Computed values

When K$_{3}$V$_{3}$O$_{8}$ (space group P$\bar{3}$m1) is calculated with r2SCAN+DMFT on the frontier bands at 600 K, paramagnetic, the paramagnetic band gap from DMFT on the frontier bands is 1.62 eV and the lasting local magnetic moment from dynamical mean-field theory for the frontier bands is 2 μB.